Simulation summary

PBE gives hexagonal ordered Hf0.5Zr0.5N in P-6m2 a unit-cell edge length a of 3.171 Å, a lattice constant c of 5.469 Å, a crystal density of 10.38 g cm⁻³, a mean nearest-neighbor separation of 2.278 Å, a distance from zirconium to the closest atom in its first coordination shell of 2.299 Å and a longest Zr bond length in the first coordination shell of 2.299 Å.

LDA predicts that Cd6S3SeTe2 in P3m1 has a V/N of 27.0 Å^3/atom.